Calculated properties

When Mg2SnCa2Se5 (space group I4mm) is calculated with GGA-PBEsol, the cell volume per atom is 23.8 Å^3/atom.
We ran MACE-MPA-0 (machine-learned potential) on Zr8Mg (space group P6/mmm) and found that its cell volume per atom is 22.9 Å^3/atom.
We ran GGA-PBEsol on Pb3SnIn2Fe6 (space group Imm2) (remark: not the ground state) and found that its cell volume per atom is 18.1 Å^3/atom.
We ran GGA-PBEsol on CuAgF6 (space group R-3) and found that its cell volume per atom is 13.6 Å^3/atom.